First-principles data

r2SCAN predicts that Zr₃TiNb₃N₈ (R3̄m) has a real permittivity ε′ at 633 nm of -9.4 and an Im(ε) at 633 nm of 5.5.

r2SCAN predicts that Mg₂Au₆Al (P4₂/mnm) has a real permittivity ε′ at 633 nm of -22 and an Im(ε) at 633 nm of 13.

r2SCAN predicts that RhGa2 (Pnma) has a real permittivity ε′ at 633 nm of 10 and an Im(ε) at 633 nm of 19.

r2SCAN+U gives EuCu3Mn4O12 (Im-3) a real permittivity ε′ at 633 nm of 6.6 and an Im(ε) at 633 nm of 3.9.

r2SCAN gives Ba₂IrGa₇ (P4̄m2) a real permittivity ε′ at 633 nm of -9.3 and an Im(ε) at 633 nm of 21.

r2SCAN gives Ca₃GaAl₃ (C2/m) a real permittivity ε′ at 633 nm of -0.02 and an Im(ε) at 633 nm of 18.

r2SCAN gives Ca₂Rh₃Ga₅ (Ibam) a real permittivity ε′ at 633 nm of -3.9 and an Im(ε) at 633 nm of 18.

r2SCAN predicts that Ba₂MgAg₄Ge₃ (P4̄m2) has a real permittivity ε′ at 633 nm of -4.7 and an Im(ε) at 633 nm of 13.

r2SCAN predicts that Sr2Pt4AgGe3 (P-4m2) has a real permittivity ε′ at 633 nm of -6.5 and an Im(ε) at 633 nm of 11.

r2SCAN gives Ni₂Au₂Zn₃ (C2/m) a real permittivity ε′ at 633 nm of -4.5 and an Im(ε) at 633 nm of 16.

r2SCAN predicts that HfCuZn₄ (P4/mmm) has a real permittivity ε′ at 633 nm of -6.0 and an Im(ε) at 633 nm of 16.

r2SCAN gives A15 V₃Sb a real permittivity ε′ at 633 nm of -4.3 and an Im(ε) at 633 nm of 34.

r2SCAN+rVV10 predicts that AgScTe₃ (P2₁/m) has a real permittivity ε′ at 633 nm of 15 and an Im(ε) at 633 nm of 8.8.

r2SCAN predicts that Hf₂NbAl (P4/mmm) has a real permittivity ε′ at 633 nm of -0.38 and an Im(ε) at 633 nm of 23.

r2SCAN gives LaAuZn (P6̄m2) a real permittivity ε′ at 633 nm of -11 and an Im(ε) at 633 nm of 12.

r2SCAN predicts that Hf₂AgAu (Pmma) has a real permittivity ε′ at 633 nm of 7.4 and an Im(ε) at 633 nm of 20.